Relaxed structures from a DFT study of interstitial O near the interface of amorphous Al2O3 on amorphous In3GaZn2O8

They can include metastable forms and reference structures, such as a clean host or a free molecule. Learned potentials proposed many of the starting structures, and made any amorphous part.

A periodic cell (Al52Ga10In30O159Zn20, net moment 2 μB), relaxed in r2SCAN:
271
Lattice="11 0 0 0 11 0 0 0 26.1985" pbc="T T T"
O 7.538 9.469 0.249
O 0.334 10.065 0.21
In 8.238 3.513 0.403
In 2.554 3.739 0.647
O 5.541 7.159 0.631
Zn 6.936 0.234 0.814
Zn 3.601 0.332 0.779
O 9.226 5.177 1.012
Ga 5.73 5.267 1.051
In 3.465 7.448 1.104
In 9.394 9.103 1.086
O 5.975 3.188 1.154
O 1.314 7.728 1.161
O 3.853 5.212 1.42
In 0.09 6.025 1.425
Zn 0.045 2.414 1.629
O 9.178 2.233 1.714
O 3.274 9.667 1.739
O 3.294 2.031 1.914
Zn 1.339 9.714 1.958
O 1.04 3.969 2.273
O 5.849 0.105 2.43
O 9.446 7.485 2.413
O 0.865 0.785 2.564
O 8.853 10.517 2.572
Zn 8.46 5.721 2.72
In 5.333 2.115 2.796
O 6.527 5.627 2.758
O 3.934 7.256 3.167
Zn 4.127 5.184 3.423
Ga 10.327 0.088 3.509
Ga 2.34 1.537 3.472
Zn 8.869 2.726 3.538
O 0.573 6.505 3.617
O 0.243 9.433 3.629
In 4.287 9.449 3.569
O 7.162 1.962 3.94
O 9.444 4.501 4.017
Ga 10.196 7.728 4.124
In 7.267 10.693 4.147
O 4.714 3.521 4.205
O 6.158 8.914 4.206
O 3.547 0.364 4.271
In 0.652 4.428 4.318
Zn 2.314 7.116 4.296
O 10.05 1.5 4.604
In 6.423 6.879 4.575
O 2.659 5.283 4.829
O 1.775 2.574 4.886
O 8.547 7.123 5.016
O 2.95 8.715 5.22
Zn 1.185 9.488 5.366
In 6.315 2.873 5.629
O 8.848 10.155 5.569
O 6.859 4.988 5.685
O 10.856 8.092 5.902
Zn 4.305 0.497 6.043
O 6.337 0.479 5.972
In 8.966 4.984 6.066
In 3.146 3.888 6.2
O 0.119 4.833 6.31
O 5.148 6.912 6.259
In 9.175 1.033 6.471
Zn 1.179 1.588 6.517
O 4.515 2.369 6.61
O 8.139 2.941 6.738
In 8.887 8.401 6.849
O 1.172 10.656 6.851
Zn 0.397 6.558 7.068
In 3.891 8.248 7.119
Zn 5.867 5.475 7.318
O 10.619 1.989 7.516
O 4.293 10.296 7.607
O 2.13 2.824 7.738
O 9.374 6.418 7.657
O 1.794 7.748 7.863
O 7.163 8.716 7.974
In 6.439 10.742 7.979
O 4.18 4.707 8.078
Ga 0.933 9.454 8.195
O 8.369 0.534 8.371
In 4.003 2.538 8.701
In 7.797 2.766 8.838
O 10.18 9.145 8.784
O 5.959 1.708 8.883
O 6.841 4.817 8.913
In 0.386 3.019 9.1
O 4.38 8.012 9.223
Zn 8.649 5.595 9.258
O 9.453 3.845 9.705
Zn 2.302 7.496 9.813
O 1.821 9.651 9.81
In 6.568 8.162 9.913
In 3.962 10.093 9.855
O 3.278 1.079 10.036
In 4.847 5.195 10.052
In 9.286 0.06 10.158
O 6.087 10.214 10.156
Ga 10.17 8.044 10.338
O 10.876 1.331 10.376
O 1.847 3.729 10.385
O 8.513 7.197 10.41
Zn 1.504 0.414 10.636
O 0.544 6.896 10.602
O 4.656 3.236 10.714
O 7.973 1.658 10.848
Zn 5.981 1.58 10.867
O 3.216 6.288 11.05
O 6.024 6.5 11.158
O 9.869 9.511 11.511
Ga 3.017 2.754 11.55
In 1.435 5.305 11.836
In 9.219 2.952 11.857
O 3.72 9.48 11.94
Zn 7.877 6.386 12.148
O 2.064 1.294 12.312
In 4.478 7.463 12.305
O 10.846 3.997 12.411
O 7.937 4.524 12.591
O 5.411 1.226 12.652
O 6.225 8.578 12.696
O 2.899 4.066 12.844
Zn 5.444 10.331 12.838
O 9.988 1.403 13.289
Ga 9.933 8.967 13.297
O 8.701 7.573 13.486
Ga 0.796 1.454 13.615
O 0.647 8.421 13.723
In 2.506 9.541 13.663
O 3.515 0.62 13.938
O 0.899 5.688 13.986
O 3.401 7.579 14.017
Al 10.948 4.245 14.136
Ga 5.873 2.03 14.229
O 5.659 3.876 14.241
Al 7.505 4.207 14.277
Zn 3.82 4.441 14.39
O 7.688 2.41 14.474
In 7.13 8.521 14.581
O 1.211 10.961 14.614
O 0.924 2.905 14.726
O 6.333 10.471 14.69
O 9.386 9.919 14.816
Al 0.758 7.116 14.925
O 9.434 4.509 15.006
In 9.124 1.07 15.214
O 7.26 5.703 15.342
O 10.203 7.263 15.835
O 3.009 9.386 15.765
O 4.031 5.773 15.895
Al 8.959 5.979 15.933
Al 3.618 7.646 15.86
O 5.603 7.692 15.944
O 5.276 1.589 15.978
O 1.902 6.884 16.217
Al 6.142 0.065 16.318
O 2.998 3.529 16.284
Al 9.749 8.96 16.308
Al 1.776 10.537 16.297
Al 5.751 5.864 16.384
Al 1.21 2.651 16.484
O 8.066 8.457 16.623
O 10.374 2.073 16.675
Al 2.362 5.201 16.698
O 7.832 0.381 16.811
O 2.031 1.157 16.902
Al 4.529 2.88 16.973
O 0.636 4.316 17.045
O 0.248 9.734 16.966
O 5.717 4.198 17.226
Al 9.763 3.587 17.393
O 5.475 9.851 17.407
O 8.874 5.171 17.513
Al 6.518 8.281 17.492
O 8.021 2.894 17.822
O 3.831 7.759 17.872
O 6.603 6.421 17.965
Al 7.25 4.472 18.107
O 2.56 10.278 18.249
Al 4.055 9.417 18.347
Al 7.898 1.242 18.352
O 4.179 2.058 18.473
O 2.53 5.314 18.454
Al 2.52 1.157 18.732
Al 0.805 9.638 18.702
O 1.408 2.592 18.848
Al 2.682 6.975 18.957
Al 1.086 4.389 19.089
O 6.443 0.631 19.168
O 10.169 3.511 19.188
O 1.301 8.015 19.174
O 6.801 8.568 19.249
O 10.125 9.112 19.304
O 9.3 0.912 19.386
O 0.014 5.772 19.454
O 0.748 0.226 19.59
Al 10.86 1.877 19.564
Al 7.186 6.836 19.692
O 7.475 4.765 19.867
Al 10.635 7.457 19.922
Al 5.049 1.577 19.978
Al 9.408 5.057 19.965
O 8.895 6.828 20.046
O 4.501 9.391 20.144
Al 6.349 10.026 20.287
Al 9.452 10.382 20.282
O 3.322 0.915 20.421
O 3.398 6.809 20.558
O 1.806 4.343 20.916
O 5.901 6.423 20.87
O 5.888 2.867 20.973
O 7.937 10.239 21.078
O 0.399 1.928 21.305
Al 6.109 4.669 21.317
Al 4.793 7.799 21.297
O 5.54 0.397 21.393
Al 0.917 0.214 21.49
Al 3.761 10.511 21.49
O 9.81 4.652 21.643
O 0.119 7.446 21.637
O 2.044 9.847 21.561
Al 2.914 5.525 21.656
O 10.373 10.43 21.766
O 6.132 8.813 21.978
Al 1.346 3.12 22.101
O 4.334 4.6 22.212
Al 6.477 1.707 22.304
Al 1.668 8.175 22.401
Al 0.083 5.772 22.538
O 3.593 8.29 22.592
O 8.14 2.297 22.694
Al 7.521 9.59 22.662
O 7.152 4.868 22.83
O 1.859 6.326 22.823
O 2.737 2.429 23.012
Al 8.786 4.096 22.98
O 0.615 4.066 23.348
O 3.952 10.927 23.305
O 0.99 0.434 23.454
Al 4.115 3.42 23.518
O 8.935 8.902 23.486
Al 10.405 10 23.454
O 7.002 0.093 23.58
O 5.558 2.403 23.692
O 9.788 5.893 23.785
Al 2.626 0.877 23.894
O 0.707 8.816 23.872
O 4.957 6.431 24.099
Al 6.508 5.76 24.24
Al 4.099 7.904 24.218
Al 8.503 1.493 24.263
Al 9.201 7.38 24.432
Al 5.381 10.797 24.357
O 9.799 0.322 24.586
O 9.31 3.36 24.606
O 5.342 9.094 24.827
O 7.507 7.11 24.854
Al 0.037 3.857 24.976
O 3.978 3.391 25.302
Al 0.506 0.609 25.369
O 2.775 8.044 25.353
O 2.326 0.628 25.572
Al 5.656 2.585 25.596
O 6.559 4.599 25.578
Al 0.982 8.406 25.631
O 7.43 1.781 25.661
O 5.16 0.762 25.834
O 10.224 7.768 25.81
Al 6.506 8.209 25.837
O 0.43 2.335 25.867
O 0.994 4.957 25.977

A periodic cell (Al52Ga10In30O159Zn20, charge +2), relaxed in r2SCAN:
271
Lattice="11 0 0 0 11 0 0 0 26.1985" pbc="T T T"
O 0.32 10.074 0.223
O 7.551 9.47 0.269
In 8.242 3.47 0.452
O 5.559 7.168 0.648
In 2.573 3.746 0.673
Zn 6.906 0.22 0.808
Zn 3.58 0.342 0.765
O 9.254 5.135 1.015
Ga 5.751 5.277 1.06
In 3.478 7.454 1.098
In 9.407 9.116 1.11
O 5.997 3.164 1.183
O 1.332 7.735 1.154
O 3.88 5.212 1.438
In 0.105 6.028 1.407
Zn 0.07 2.394 1.642
O 3.291 9.678 1.738
O 9.205 2.195 1.76
O 3.32 2.019 1.929
Zn 1.356 9.72 1.947
O 1.076 3.936 2.285
O 9.49 7.458 2.391
O 5.883 0.079 2.462
O 0.892 0.779 2.618
Zn 8.493 5.697 2.714
O 8.901 10.491 2.659
In 5.349 2.09 2.824
O 6.555 5.622 2.775
O 4.005 7.269 3.157
Zn 4.188 5.185 3.426
Ga 2.385 1.52 3.492
In 4.375 9.478 3.524
Ga 10.372 0.086 3.586
Zn 8.939 2.676 3.592
O 0.634 6.482 3.599
O 0.276 9.414 3.614
O 7.2 1.942 3.949
O 9.499 4.477 4.013
Ga 10.257 7.705 4.091
In 7.337 10.706 4.199
O 3.658 0.4 4.287
O 4.743 3.511 4.252
In 0.705 4.423 4.319
Zn 2.385 7.118 4.272
O 6.207 8.951 4.283
In 6.473 6.903 4.561
O 10.099 1.476 4.732
O 2.699 5.287 4.831
O 1.82 2.553 4.918
O 8.596 7.117 4.983
O 3.055 8.723 5.196
Zn 1.275 9.458 5.289
In 6.399 2.834 5.648
O 6.91 4.94 5.687
O 8.92 10.174 5.655
O 10.951 8.051 5.854
In 9.011 4.981 6.027
Zn 4.4 0.476 6.066
O 6.46 0.526 6.074
In 3.236 3.833 6.122
O 5.239 6.932 6.27
O 0.157 4.744 6.355
Zn 1.238 1.549 6.534
In 9.259 0.978 6.645
O 4.59 2.347 6.659
O 8.258 2.903 6.783
In 8.97 8.395 6.827
O 1.357 10.613 6.778
Zn 0.462 6.517 7.01
In 3.97 8.29 7.09
Zn 5.884 5.441 7.268
O 9.394 6.411 7.572
O 2.166 2.862 7.743
O 4.379 10.348 7.683
O 10.791 1.669 7.799
O 1.894 7.681 7.803
O 7.2 8.79 7.903
O 4.203 4.701 8.044
Ga 0.999 9.374 8.061
In 6.534 10.808 8.086
O 10.293 8.965 8.584
O 8.434 0.626 8.684
In 4.019 2.55 8.708
In 7.772 2.804 8.829
O 6.857 4.808 8.902
O 5.936 1.713 9.014
In 0.433 3.146 9.033
Zn 8.57 5.755 9.143
O 4.37 8.034 9.206
O 9.521 4.027 9.576
Zn 2.315 7.431 9.737
O 1.88 9.673 9.698
In 6.568 8.174 9.758
In 3.992 10.141 9.878
In 4.826 5.275 9.963
O 3.177 1.195 10.195
Ga 10.208 8.105 10.251
O 6.104 10.179 10.265
Zn 1.398 0.37 10.36
O 8.53 7.282 10.366
O 1.757 3.785 10.476
O 0.558 6.902 10.581
In 9.184 0.398 10.681
O 4.617 3.353 10.733
O 10.991 1.525 10.75
Zn 5.95 1.826 10.998
O 7.924 2.12 10.968
O 3.211 6.272 11.049
O 6.023 6.574 11.009
O 9.99 9.583 11.36
Ga 3.006 2.788 11.527
In 8.955 3.797 11.596
In 1.427 5.362 11.882
O 3.798 9.523 11.972
Zn 7.795 6.932 12.221
In 4.537 7.443 12.236
O 1.989 1.26 12.553
O 10.72 3.663 12.576
O 5.359 1.205 12.682
O 7.8 5.028 12.669
Zn 5.609 10.298 12.728
Ga 0.139 1.812 12.779
O 6.281 8.45 12.775
O 2.745 3.965 12.938
O 9.762 0.576 13.004
Ga 9.971 9.488 13.291
O 8.809 8.004 13.48
In 2.506 9.307 13.574
O 0.605 5.731 13.781
O 0.576 8.558 13.777
O 2.492 0.997 13.899
O 3.424 7.431 13.923
Ga 6.009 2.001 14.195
O 5.733 3.85 14.192
Al 7.527 4.32 14.29
O 1.531 0.034 14.392
O 7.823 2.469 14.353
Al 10.938 4.192 14.413
Zn 3.897 4.346 14.353
O 0.325 2.408 14.588
O 6.386 10.497 14.639
In 7.183 8.556 14.678
Al 0.607 7.12 14.837
O 9.298 4.565 14.957
O 9.512 10.046 15.053
In 9.206 1.113 15.208
O 7.226 5.774 15.391
O 3.109 9.366 15.633
Al 3.614 7.598 15.793
O 5.279 1.577 15.901
O 4.026 5.748 15.851
O 10.155 7.231 15.893
Al 8.92 5.954 16.011
O 1.883 6.877 16.015
O 5.59 7.696 15.964
O 3.022 3.451 16.119
O 0.704 4.349 16.166
Al 6.139 0.059 16.281
Al 1.09 2.555 16.268
Al 1.928 10.465 16.331
Al 5.718 5.88 16.4
Al 9.791 8.944 16.403
Al 2.324 5.159 16.495
O 8.076 8.474 16.697
O 7.792 0.45 16.794
O 1.963 1.138 16.826
O 10.301 2.099 16.841
Al 4.513 2.85 16.909
O 0.38 9.675 16.921
O 5.659 4.202 17.211
O 5.475 9.84 17.379
Al 6.511 8.276 17.514
Al 9.464 3.433 17.566
O 8.804 5.084 17.551
O 3.779 7.736 17.822
O 7.823 2.855 17.982
O 6.567 6.4 18.003
Al 7.119 4.497 18.187
O 2.611 10.278 18.157
O 2.355 5.283 18.284
Al 4.079 9.378 18.345
Al 7.817 1.164 18.394
O 4.153 2.046 18.423
Al 2.483 1.187 18.681
O 1.359 2.664 18.735
Al 0.838 9.631 18.674
Al 2.645 6.917 18.892
O 1.299 7.998 19.15
O 6.375 0.564 19.189
O 10.115 3.498 19.223
O 10.134 9.117 19.237
Al 1.146 4.377 19.273
O 6.758 8.553 19.271
O 9.282 0.873 19.363
O 0.801 0.253 19.501
Al 10.844 1.856 19.502
O 0.016 5.734 19.466
Al 7.168 6.835 19.735
O 7.449 4.794 19.921
Al 10.642 7.451 19.904
Al 5.012 1.576 19.968
Al 9.383 5.063 19.992
O 8.899 6.838 20.006
O 4.462 9.374 20.138
Al 6.311 10.005 20.327
Al 9.423 10.344 20.263
O 3.286 0.928 20.385
O 3.383 6.734 20.489
O 1.863 4.302 20.947
O 5.88 6.424 20.907
O 5.861 2.864 20.965
O 7.921 10.22 21.079
O 0.426 1.934 21.235
Al 4.758 7.79 21.274
O 5.493 0.401 21.4
Al 6.083 4.666 21.365
Al 0.928 0.219 21.456
O 2.042 9.838 21.527
Al 3.745 10.532 21.474
O 0.104 7.45 21.621
O 9.796 4.665 21.66
Al 2.928 5.534 21.696
O 10.388 10.417 21.711
O 6.095 8.828 21.962
Al 1.34 3.085 22.137
Al 6.458 1.701 22.311
O 4.333 4.601 22.251
Al 1.648 8.175 22.398
Al 0.057 5.777 22.562
O 3.563 8.221 22.573
O 8.126 2.298 22.691
Al 7.497 9.581 22.672
O 1.824 6.315 22.817
O 7.141 4.865 22.858
O 2.743 2.421 23.029
Al 8.771 4.091 22.999
O 3.927 10.893 23.301
O 0.98 0.453 23.402
O 0.593 4.05 23.353
Al 10.398 10.007 23.416
O 8.93 8.902 23.468
O 6.979 0.092 23.566
Al 4.112 3.413 23.553
O 5.553 2.395 23.705
O 9.779 5.896 23.806
Al 2.611 0.858 23.888
O 0.702 8.833 23.861
O 4.949 6.418 24.136
Al 4.1 7.898 24.213
Al 8.506 1.508 24.265
Al 6.506 5.757 24.273
Al 9.197 7.392 24.444
Al 5.365 10.794 24.351
O 9.797 0.32 24.557
O 9.299 3.348 24.614
O 5.352 9.088 24.814
O 7.506 7.117 24.861
Al 0.027 3.846 24.993
O 3.985 3.38 25.332
O 2.776 8.06 25.344
Al 0.481 0.605 25.368
O 2.299 0.607 25.559
Al 5.663 2.578 25.617
O 6.568 4.592 25.608
Al 0.983 8.417 25.627
O 7.433 1.764 25.671
O 5.154 0.751 25.838
O 10.23 7.779 25.812
Al 6.513 8.218 25.846
O 0.407 2.32 25.876
O 1.008 4.941 25.981

A periodic cell (Al52Ga10In30O159Zn20, charge +1, net moment 1 μB), relaxed in r2SCAN:
271
Lattice="11 0 0 0 11 0 0 0 26.1985" pbc="T T T"
O 7.543 9.48 0.249
O 0.33 10.072 0.21
In 8.233 3.519 0.409
In 2.555 3.75 0.644
O 5.538 7.164 0.613
Zn 6.937 0.244 0.809
Zn 3.599 0.344 0.776
O 9.231 5.184 0.995
Ga 5.729 5.276 1.043
In 3.467 7.459 1.101
In 9.4 9.119 1.081
O 5.977 3.198 1.153
O 1.32 7.741 1.161
O 3.853 5.223 1.416
In 0.091 6.039 1.413
Zn 0.048 2.424 1.629
O 9.181 2.239 1.714
O 3.275 9.678 1.732
O 3.293 2.042 1.91
Zn 1.341 9.727 1.955
O 1.044 3.976 2.269
O 5.85 0.111 2.427
O 9.45 7.496 2.401
O 0.865 0.795 2.567
O 8.86 10.529 2.575
O 6.534 5.641 2.745
Zn 8.465 5.733 2.7
In 5.328 2.122 2.789
O 3.955 7.269 3.161
Zn 4.128 5.196 3.415
Ga 10.328 0.103 3.517
Ga 2.341 1.548 3.468
Zn 8.877 2.738 3.535
In 4.303 9.47 3.55
O 0.578 6.518 3.607
O 0.245 9.446 3.626
O 7.165 1.978 3.923
O 9.449 4.517 4.002
Ga 10.206 7.743 4.106
In 7.277 10.712 4.136
O 4.709 3.533 4.201
O 6.163 8.939 4.218
O 3.561 0.384 4.261
In 0.652 4.444 4.307
Zn 2.322 7.132 4.272
In 6.427 6.899 4.547
O 10.058 1.519 4.617
O 2.655 5.3 4.819
O 1.772 2.582 4.888
O 8.555 7.14 5.003
O 2.955 8.732 5.199
Zn 1.193 9.508 5.356
In 6.321 2.883 5.609
O 8.866 10.18 5.561
O 6.866 4.997 5.659
O 10.87 8.105 5.889
Zn 4.321 0.503 6.027
O 6.362 0.512 5.97
In 8.967 5.018 6.04
In 3.147 3.883 6.165
O 5.154 6.922 6.234
O 0.113 4.837 6.307
In 9.173 1.048 6.478
Zn 1.169 1.603 6.518
O 4.515 2.374 6.595
O 8.15 2.957 6.729
In 8.908 8.426 6.822
O 1.226 10.669 6.849
Zn 0.408 6.569 7.044
In 3.896 8.261 7.08
Zn 5.863 5.478 7.275
O 10.625 1.939 7.577
O 9.377 6.445 7.643
O 4.32 10.299 7.59
O 2.117 2.851 7.738
O 1.802 7.763 7.854
O 7.166 8.748 7.914
O 4.177 4.713 8.041
In 6.455 10.77 7.968
Ga 0.952 9.478 8.192
O 8.376 0.549 8.396
In 3.991 2.542 8.674
In 7.757 2.789 8.805
O 10.205 9.173 8.771
O 5.931 1.707 8.874
O 6.837 4.834 8.881
In 0.383 3.042 9.106
Zn 8.633 5.636 9.226
O 4.394 8.018 9.191
O 9.434 3.89 9.718
Zn 2.3 7.512 9.783
In 6.578 8.16 9.815
O 1.85 9.654 9.819
In 3.989 10.093 9.816
O 3.325 1.07 10.018
In 4.828 5.224 9.986
In 9.285 0.169 10.214
O 6.099 10.194 10.189
Ga 10.171 8.099 10.32
O 1.833 3.784 10.39
O 8.52 7.243 10.387
O 10.924 1.377 10.46
Zn 1.568 0.427 10.64
O 0.541 6.946 10.633
O 4.64 3.28 10.703
O 7.893 1.744 10.793
Zn 5.905 1.603 10.873
O 3.224 6.325 11.025
O 6.04 6.509 11.073
O 9.874 9.562 11.514
Ga 3.034 2.814 11.561
In 9.007 3.149 11.794
In 1.436 5.356 11.809
O 3.801 9.504 11.976
Zn 7.834 6.554 12.148
O 2.056 1.395 12.305
In 4.553 7.433 12.261
O 10.885 3.823 12.421
O 7.898 4.685 12.629
O 5.34 1.218 12.672
O 6.299 8.513 12.7
Zn 5.602 10.327 12.75
O 2.864 4.141 12.853
Ga 0.487 1.987 12.983
O 9.701 1.536 13.102
Ga 9.922 9.033 13.294
O 8.751 7.611 13.52
In 2.582 9.327 13.608
O 0.649 8.526 13.817
O 0.731 5.795 13.851
O 3.474 7.437 13.993
Ga 5.86 2.083 14.188
O 5.638 3.933 14.203
Al 10.893 4.316 14.151
O 0.44 0.323 14.291
Al 7.477 4.28 14.305
Zn 3.821 4.524 14.379
O 7.642 2.492 14.534
O 0.833 2.906 14.617
In 7.137 8.501 14.617
O 6.326 10.435 14.663
O 1.657 10.976 14.657
O 9.369 9.953 14.831
Al 0.702 7.133 14.934
O 9.387 4.575 14.987
In 9.125 1.132 15.157
O 7.244 5.755 15.369
O 3.077 9.341 15.701
O 5.208 1.567 15.904
O 10.196 7.287 15.881
Al 3.649 7.587 15.873
O 4.04 5.749 15.959
Al 8.938 6.014 15.975
O 5.6 7.686 15.97
O 1.904 6.837 16.148
O 2.98 3.507 16.225
Al 6.131 0.069 16.277
Al 9.759 8.997 16.327
Al 1.176 2.625 16.353
Al 5.755 5.859 16.431
Al 1.941 10.468 16.465
O 10.358 2.086 16.633
O 8.078 8.464 16.642
Al 2.337 5.162 16.706
O 7.815 0.407 16.768
O 2.003 1.162 16.907
Al 4.517 2.869 16.939
O 0.313 9.733 16.942
O 0.63 4.292 16.967
O 5.734 4.17 17.217
Al 9.774 3.581 17.407
O 5.478 9.855 17.394
O 8.871 5.16 17.523
Al 6.529 8.287 17.504
O 8.04 2.881 17.843
O 3.809 7.755 17.871
O 6.602 6.418 17.983
Al 7.255 4.442 18.127
O 2.604 10.26 18.211
Al 7.905 1.221 18.335
O 4.189 2.053 18.449
Al 4.102 9.394 18.385
O 2.507 5.306 18.454
Al 2.522 1.194 18.748
Al 0.794 9.634 18.716
O 1.421 2.607 18.893
Al 2.68 6.963 18.974
Al 1.093 4.38 19.145
O 6.456 0.617 19.166
O 10.185 3.509 19.192
O 1.303 8.016 19.167
O 6.798 8.569 19.256
O 10.121 9.114 19.281
O 9.323 0.89 19.36
O 0.011 5.771 19.437
O 0.793 0.229 19.571
Al 10.871 1.871 19.57
Al 7.185 6.831 19.707
O 7.482 4.763 19.876
Al 10.634 7.451 19.921
Al 5.066 1.572 19.967
Al 9.407 5.057 19.969
O 8.898 6.833 20.045
O 4.506 9.38 20.158
Al 6.356 10.021 20.311
Al 9.446 10.373 20.283
O 3.343 0.906 20.402
O 3.399 6.801 20.569
O 1.796 4.356 20.94
O 5.899 6.416 20.876
O 5.893 2.862 20.966
O 7.944 10.242 21.09
O 0.397 1.919 21.31
Al 6.106 4.661 21.328
Al 4.8 7.788 21.322
O 5.546 0.393 21.391
Al 0.927 0.21 21.497
Al 3.77 10.512 21.498
O 9.82 4.653 21.642
O 0.133 7.442 21.628
O 2.054 9.847 21.55
Al 2.917 5.528 21.683
O 10.388 10.413 21.749
O 6.143 8.811 21.975
Al 1.336 3.116 22.114
O 4.335 4.591 22.214
Al 6.484 1.704 22.308
Al 1.673 8.179 22.407
Al 0.089 5.773 22.547
O 3.595 8.301 22.594
O 8.146 2.303 22.691
Al 7.524 9.593 22.678
O 7.156 4.871 22.829
O 1.862 6.334 22.841
O 2.734 2.425 23.008
Al 8.791 4.105 22.982
O 3.954 10.933 23.306
O 0.992 0.43 23.444
O 0.613 4.069 23.357
Al 10.411 10.007 23.45
Al 4.114 3.411 23.519
O 8.943 8.908 23.488
O 7 0.1 23.577
O 5.56 2.401 23.689
O 9.785 5.895 23.781
Al 2.625 0.876 23.896
O 0.71 8.821 23.869
O 4.965 6.447 24.064
Al 6.511 5.769 24.236
Al 4.106 7.915 24.222
Al 8.516 1.516 24.267
Al 9.205 7.383 24.436
Al 5.384 10.81 24.361
O 9.803 0.332 24.578
O 9.31 3.363 24.606
O 5.35 9.104 24.824
O 7.51 7.118 24.853
Al 0.033 3.864 24.985
O 3.978 3.393 25.3
Al 0.502 0.615 25.373
O 2.779 8.053 25.351
O 2.32 0.628 25.571
Al 5.659 2.595 25.594
O 6.553 4.604 25.57
Al 0.986 8.413 25.63
O 7.432 1.789 25.659
O 5.16 0.773 25.837
O 10.232 7.771 25.809
Al 6.513 8.22 25.836
O 0.43 2.341 25.867
O 0.997 4.966 25.974
